Calculated properties

## monoclinic hafnium oxide [P2_1/c], C at an interstitial site, net spin moment: 1 μB for charge -3, 0 μB for charge -4, metastable defect configuration for charge -3
DD-r2SCAN results
remark: one charge is never the lowest (negative U); the same atoms are lower as another defect; an unsure charge correction; the host also self-traps holes; such barriers missed their lab check, and real ones can be far lower
Marcus capture barrier (hole capture at charge -4): 1.83 eV